First-principles data

crystal	space group	theory	mean atomic volume [Å^3/atom]
LiSr4N2I3	R-3m	r²SCAN+rVV10	26.4